First-principles data

NaGaO₂ (space group R3̄m)
functional: r2SCAN meta-GGA
mass density: 5.08 g/cm^3
formation energy ΔE_cp relative to the most competing phases: 16 meV per atom
cohesive energy of the solid: 4.44 eV atom⁻¹
lab value: NaGaO2 (β-NaFeO2 type, Pna21): density = 3.91 g/cm³